| Formula | Symmetry | Functional | Result |
|---|---|---|---|
| LaMgZnIn2 | I-4m2 | r2SCAN | elastic constant (C11) 95.0 GPa; elastic constant (C12) 39.0 GPa; elastic constant (C13) 38.3 GPa; elastic constant (C33) 96.5 GPa; elastic constant (C44) 39.8 GPa; elastic constant (C66) 38.0 GPa |
| Ba5Ge2As | I4/mcm | r2SCAN | elastic constant (C11) 59.3 GPa; elastic constant (C12) 15.8 GPa; elastic constant (C13) 18.3 GPa; elastic constant (C33) 37.2 GPa; elastic constant (C44) 15.5 GPa; elastic constant (C66) 19.8 GPa |
| In3PdSr2 | Cm | r2SCAN | elastic constant (C44) 28.5 GPa; elastic constant (C55) 22.3 GPa; elastic constant (C66) 23.2 GPa; elastic constant (C15) -3.3 GPa; elastic constant (C25) 13.0 GPa; elastic constant (C35) -7.3 GPa |
| SnIn2O5 | Cmcm | r2SCAN | elastic constant (C44) 61.4 GPa; elastic constant (C55) 72.1 GPa; elastic constant (C66) 23.9 GPa |